Simulation summary

formula; case; theory; R_C–O (product, shorter of two bonds formed) [Å]; final-state C–O bond length (longer of the two bonds formed) [Å]
α-cristobalite SiO₂(101) with 4.9 Q3 silanols (single Si-OH) per nm²; "reaction O-Ti(C5H5)(NMe2)2* + O3 → O-Ti(NMe2)2(C5H5O3)* (oxidant's insertion; following O-H* + TiCp(NMe2)3 → O-Ti(C5H5)(NMe2)2* + HNMe2; the grafted Ti is bonded to one O of the surface), lateral cell area of 1.63 nm²"; r2SCAN+rVV10; 1.45; 1.46